[r²SCAN+rVV10] Bi3 Ge2 Sb1 Te8 (space group #1), neutral Ge-on-Te antisite defect (site 8 of 8), periodic cell with 28 atoms: computed largest energy gap near the Fermi level = 0.498 eV, computed ε(lowest unoccupied) − ε(highest occupied) = 0.000 eV